When tetragonal Hf₂MoIn (P4/mmm, No. 123) is calculated with PET-OMat-S (machine-learned potential), the formation energy is -0.2 eV per atom.
When orthorhombic Zr₂Zn₂AlIn₃ (Fmmm, No. 69) is calculated with DFT-r2SCAN, the formation energy is -0.4 eV per atom.
We ran DFT-r2SCAN on monoclinic Sr₂Ca₄TeSe₂S₃ (C2, No. 5) and found that its formation energy is -2.3 eV per atom.
We ran DFT-PBEsol on orthorhombic ScTiNO₂ (I2₁2₁2₁, No. 24) and found that its formation energy is -2.7 eV per atom.